Within DFT (r2SCAN), CH$_8$N$_3$O$_4$PS in No. 15 is found to have a non-SOC r2SCAN band gap of 4.02 eV. Within DFT (r2SCAN), C$_2$H$_4$Li$_2$N$_2$O$_6$S in No. 14 is found to have a non-SOC r2SCAN band gap of 3.83 eV. Within DFT (r2SCAN), C3H8AgN5O2 in P2_1, No. 4 is found to have a non-SOC r2SCAN band gap of 2.33 eV. Cl$_4$NaRbSr in No. 11 was studied in DFT (r2SCAN), where its non-SOC r2SCAN band gap equals 5.42 eV.